We ran DFT-r2SCAN on the strontium lanthanum palladium silicide SrLaPd4Si4 (No. 123) and found that its EFG tensor eigenvalue Vzz for Sr is -1.49 ×10²¹ V/m², its EFG asymmetry parameter η at the Sr site is 0.00, its magnitude of the Sr quadrupole coupling constant is 11.0 MHz, its highest-frequency Sr NQR line is 1.83 MHz, its EFG tensor eigenvalue Vzz for La is -0.33 ×10²¹ V/m² and its EFG asymmetry parameter η at the La site is 0.00. We ran DFT-r2SCAN on the lanthanum copper oxide La12Cu6O25 (No. 5) and found that its elastic tensor component C46 is -0.5 GPa. When intermetallic Sc2Mn3Ir (No. 12) is calculated with DFT-r2SCAN, the electronic density of states N(EF) with SO coupling is 0.75 per eV per atom and the cohesive energy per atom with spin-orbit coupling (SOC) is 4.49 eV per atom. When USbS4 (No. 12) is calculated with r2SCAN+rVV10, the volume is 26.1 Å^3/atom. When intermetallic YScCuAg (No. 99) is calculated with DFT-r2SCAN, the dip position in the reflection spectrum is 390 nm and the reflectance at the dip is 31 %. When Tl2PaPuSe4 (P2/m) is calculated with r2SCAN+rVV10, the plutonium 6d occupation number per atom is 1.9, the plutonium 5f occupation number per atom is 5.5, the EF-referenced center of mass of the occupied Pu 5f partial DOS is -0.94 eV, the selenium 4p occupation number per atom is 4.4 and the EF-referenced center of mass of the occupied Se 4p partial DOS is -3.67 eV. When CsCdUI6 (P312) is calculated with r2SCAN+U, the computed band gap is 1.57 eV. When Cu4O(PO4)2 (P-1) is calculated with DFT-r2SCAN, the dNN(P–O) is 1.52 Å and the dNN(Cu–O) is 1.90 Å. We ran r2SCAN+U on the cesium potassium neptunium chloride Cs2KNpCl6 (No. 166) and found that its neptunium site moment is 3.69 μ_B. When the calcium bismuth niobium oxide Ca2BiNbO6 (No. 36) is calculated with DFT-r2SCAN, the bulk-to-shear modulus ratio is 2.25, the longitudinal acoustic velocity is 4.35 km s⁻¹, the transverse sound velocity is 2.30 km s⁻¹, the vm is 2.57 km s⁻¹, the Debye temperature (ΘD) is 308 K and the minimum lattice thermal conductivity is 0.80 W m⁻¹ K⁻¹. We ran DFT-r2SCAN on AgBePO4 (No. 82) and found that its r2SCAN band gap without spin-orbit coupling is 3.18 eV. When Y2Pd9Cu (P4/mmm) is calculated with DFT-r2SCAN, the saturation magnetisation μ_0M_s is 0.020 T and the spin polarization of the density of states at the Fermi level is -6 %.